Simulation summary

| crystal | symmetry | case | functional | remark | result |
|---|---|---|---|---|---|
| the reaction Mo(C6H6)* → Mo(cyclo[CCHCHCHCHCH])* + H* on Si-terminated hexagonal MoSi2(10-11) | - | - | r2SCAN+rVV10//rev-vdW-DF2 | the same calculation in rev-vdW-DF2 missed its lab check | activation barrier from the adsorbed reactant 2.13 eV |
| (0001) surface of β-Si$_3$N$_4$ with NH$_2$ and NH coverages of 6.0 and 6.0 nm⁻² | - | F atom (in F4H3MoN2; bonded to Mo; accepting an H bond from N) of the adsorbed product of the step N-MoF5* + N2H4 → N-MoF4(NHNH2)* + HF (earlier: MoF6 binds at N-H and loses F as HF), at a coverage of 0.67/nm² | r2SCAN+rVV10 | the product may have lower forms | bond length F-Mo 1.96 Å; hydrogen-bond length from H to its acceptor (accepted from N) 1.94 Å; height above the adsorbate-free surface's top heavy atom 3.2 Å |
| Nb | Im$\bar{3}$m | Ru$_{\mathrm{Nb}}$ defect | PBEsol + defect scattering theory | - | residual resistivity in the dilute limit 1.45 μΩ cm per at.% |
| bare Ru(0001) surface | - | reaction [C5HF6O2]* + HfCl4 → Cl* + [C5HF6O2]HfCl3* at a full inhibitor layer of hexafluoroacetylacetone (enol) (bound by Hhfac → C5HO2F6* + ½ H2; 2.5 per nm²), surface cell area 1.57 nm², p = 10 Pa | transition-state theory on r2SCAN+rVV10 | not checked against measurements; from a constrained structure, not a true saddle; the top may be a constrained point on the way into the layer; with estimated vibrations | log10 of the prefactor of the reaction from the adsorbed state in s⁻¹ (250 °C) 12.1; log10 of the rate constant of the reaction from the adsorbed state in s⁻¹ (250 °C) 5.2 |
| wurtzite GaN with Gd on 8.33% of the cation sites | - | (0001) film at -1% biaxial strain, one quasi-random Ga44Gd4N48 cell, lowest unconstrained path found for polarization reversal in 48 formula units | r2SCAN+rVV10 | 4f levels left out | volume per cation site (at the transition state) 23.83 Å³; c/a ratio (at the transition state) 1.675; calculated band gap (at the transition state) 2.22 eV |
| amorphous InGaZnO_x (In/Ga/Zn molar ratio 5/1/3) | - | metal atom (of those within 4 Å) whose 1s level changes most at interstitial H (charge +1) | LAK ΔSCF on r2SCAN geometries | not checked against measurements; a learned potential made the glass; without the cell's charged background, about 0.2 eV higher per unit of positive charge; some sites aren't minima in HSE06; some sites include a lasting rearrangement of the glass | core-level Zn 2p binding-energy shift (relative to its element's mean in the defect-free film, mean over 6 sites where that is Zn) 0.12 eV; core-level Zn 2p binding-energy shift (relative to its element's mean in the defect-free film, lowest of 6 sites where that is Zn) -0.19 eV; core-level Zn 2p binding-energy shift (relative to its element's mean in the defect-free film, highest of 6 sites where that is Zn) 0.32 eV |
| zinc-blende GaAs | F-43m | vacancy of As, charge +2, spin 1/2, about C3v symmetry, nucleus: Ga with 3 As at 2.41 to 2.42 Å, with the most spin, mean of 3 alike | HSE06 | this charge is never the stable one; the isotropic part lacks core polarization | isotropic ⁶⁹Ga hyperfine coupling a 103 MHz; axial ⁶⁹Ga hyperfine coupling b (A∥ = a + 2b) 31.6 MHz |
| zinc-blende AlAs | - | P$_{\mathrm{i}}$ defect, in the lowest-energy configuration along its migration path | HSE06 | a rival form or path lies close; a doubtful electronic state; not checked against measurements | lowest principal value of the elastic dipole (positive if it expands the crystal) (charge +1, Fermi level at the valence band top) 4.4 eV; middle principal value of the elastic dipole (positive if it expands the crystal) (charge +1, Fermi level at the valence band top) 8.2 eV; highest principal value of the elastic dipole (positive if it expands the crystal) (charge +1, Fermi level at the valence band top) 17.0 eV |